[PBEsol on HSE06 geometries] Si, substitutional Ag (AgSi), charge 0, spin 1/2, about Cs symmetry, nucleus: Si with 4 Si at 2.35 to 2.36 Å, 6.71 Å from the atom with the most spin, mean of 2 alike (remark: not the lowest state that a search found; not HSE06's ground state; may be spin-contaminated; sensitive to the k-mesh): net spin on the atom (in its Voronoi cell) = 0.026 electrons
[r2SCAN on HSE06 geometries] beta-Si3N4 (#176), H–P complex (H_i–P_Si), charge -1, spin 1/2, about C1 symmetry, nucleus: P with 2 N at 1.74 to 1.76 Å, part of the defect and with the most spin (remark: this charge is never the stable one): net spin on the atom (in its Voronoi cell) = 0.586 electrons
[r2SCAN on HSE06 geometries] m-HfO2, N–Al complex (NO–AlHf), charge -1, spin 1/2, on the O site with 3 Hf at a mean 2.08 Å, about C1 symmetry, nucleus: Hf with 6 O at 2.03 to 2.28 Å and 1 N at 2.17 Å, 2.17 Å from the atom with the most spin (remark: this charge is never the stable one): net spin on the atom (in its Voronoi cell) = 0.000 electrons
[PBEsol on HSE06 geometries] 4H-SiC, B dopant on a C site (BC), 4H polytype, charge 0, spin 1/2, on the quasi-cubic site of C, about C1 symmetry, nucleus: Si with 3 C at 1.87 to 1.91 Å and 1 B at 1.97 Å, 1.97 Å from the atom with the most spin: net spin on the atom (in its Voronoi cell) = 0.053 electrons
[r2SCAN on HSE06 geometries] low quartz (SiO2), H–C complex (H_i–C_Si), charge 0, spin 1/2, about C1 symmetry, nucleus: Si with 4 O at 1.61 to 1.65 Å, 2.66 Å from the atom with the most spin (remark: this charge is never the stable one): net spin on the atom (in its Voronoi cell) = 0.004 electrons